Calculated properties

r²SCAN run on NiCo3Sb3S5 [R3] finished: magnetic moment = 0.17 μB per atom
r²SCAN+rVV10 run on La₃SiBr₃ [Pm3̄m, #221] finished: magnetic moment = 0.00 μB per atom